## reaction Ir(Me-amd)(CO)2* → Ir(CO)2* + Me-amd* on Ir(111) precovered with 11.2 Al per nm², 1.61 nm² cell, Me-amd: N,N'-dimethylacetamidinate
rev-vdW-DF2 results
remark: the surface itself rearranges; the search may have missed a lower arrangement of the layer
Ir-C distance in the transition state (breaking bond): 2.69 Å
magnitude of the transition state's imaginary frequency (rigid slab): 159 cm-1
net Bader charge on the adsorbate in the transition state: -3.68 e
zero-point correction to the forward barrier: -0.02 eV